DFT results

Within HSE, IrSb$_2$ [Fm$\bar{3}$m] (remark: doubtful: it includes the strain energy of another functional's geometry) is found to have an E$_{form}$ of -0.26 eV atom⁻¹.
NbFeP [F-43m] was studied in GGA-PBEsol, where its E$_{form}$ equals -0.80 eV atom⁻¹.
Zr$_6$Al$_2$P [P$\bar{6}$2m] was studied in DFT-LDA (remark: doubtful: it includes the strain energy of another functional's geometry), where its E$_{form}$ equals -0.64 eV atom⁻¹.
Within PET-OMat-S (machine-learned potential), Ag$_2$CdSnS$_2$Se$_2$ [Fmm2] is found to have an E$_{form}$ of -0.35 eV atom⁻¹.
Within DFT-LDA, In$_3$AlP$_3$Sb [R3m] (remark: doubtful: it includes the strain energy of another functional's geometry) is found to have an E$_{form}$ of -0.21 eV atom⁻¹.
Within r²SCAN, Rb2TeBr3Cl3 [Cm] is found to have an E$_{form}$ of -1.39 eV atom⁻¹.
Ca$_3$IrC$_4$ [C2/m] was studied in optB88-vdW (remark: doubtful: it includes the strain energy of another functional's geometry), where its E$_{form}$ equals -0.34 eV atom⁻¹.
Within HSE, KPSSe$_2$ [Immm] is found to have an E$_{form}$ of -0.63 eV atom⁻¹.
CuAu-ordered GaAlN$_2$ was studied in r²SCAN, where its E$_{form}$ equals -1.17 eV atom⁻¹.
Within HSE, Sc2SbBi [P63/mmc] is found to have an E$_{form}$ of -1.01 eV atom⁻¹.
Ag$_2$CdI$_4$ [P$\bar{4}$2m] was studied in r²SCAN+D3(BJ)-ATM, where its E$_{form}$ equals -0.66 eV atom⁻¹.
Ti$_2$C [P$\bar{3}$m1] was studied in WC (remark: doubtful: it includes the strain energy of another functional's geometry), where its E$_{form}$ equals -0.67 eV atom⁻¹.